Computed values

InLiO [P4/mmm] by DFT (PBE) → density of states within about 0.4 eV of the Fermi level 0.159 states/eV per atom